transition-state theory on ωB97M-V//r²SCAN+rVV10 run on amorphous SiO2 with 4.1×10¹⁴ OH/cm², reaction [C5H15N2Si]* + Ru(tmm)(CO)3 → [C5H15N2Si]Ru(tmm)(CO)2* + CO (Ru(tmm)(CO)3 = tricarbonyl(trimethylenemethane)ruthenium) at a full inhibitor layer of tris(dimethylamino)(methyl)silane (bound by SiMe(NMe2)3 + H* → SiC5H15N2* + C2H7N; 1.4 per nm²), less one molecule per cell,, 1.45 nm² surface unit cell, gas-phase pressure of 10 Pa (remark: not checked against measurements; an unconfirmed saddle; one patch of a glass that a learned potential made; the slab has a lower form; with estimated vibrations) finished: log10 of the net turnover frequency in s⁻¹ at 150 °C, neglecting competing reactions = -21.6, log10 of the net turnover frequency in s⁻¹ at 250 °C, neglecting competing reactions = -17.7, log10 of the net turnover frequency in s⁻¹ at 350 °C, neglecting competing reactions = -15.1
transition-state theory on optB88-vdW//r²SCAN+rVV10 run on Ru (0001), bare, reaction [C4H9S]* + HfCp(OMe)3 → OMe* + [C4H9S]Hf(C5H5)(OMe)2 (HfCp(OMe)3 = (cyclopentadienyl)trimethoxohafnium) at a full inhibitor layer of butanethiol (bound by BuSH → C4H9S* + ½ H2; 5.7 per nm²), less one molecule per cell,, 1.57 nm² surface unit cell, gas-phase pressure of 10 Pa (remark: not checked against measurements; from a constrained structure, not a true saddle; the separated products may be too high; the true top may be higher; with estimated vibrations) finished: log10 of the net turnover frequency in s⁻¹ at 150 °C, neglecting competing reactions = -34.7, log10 of the net turnover frequency in s⁻¹ at 250 °C, neglecting competing reactions = -29.3, log10 of the net turnover frequency in s⁻¹ at 350 °C, neglecting competing reactions = -25.5